First-principles data

At the SevenNet-0 (machine-learned potential) level, Li2TaNbO6 in R-3 shows an isotropic shear modulus μ (Hill approximation) of 81.18 GPa, an isotropic Young's modulus in the Voigt–Reuss–Hill (VRH) scheme of 200.5 GPa, a C11 of 227.0 GPa, a C12 of 47.60 GPa, a C13 of 89.35 GPa and a C33 of 235.0 GPa.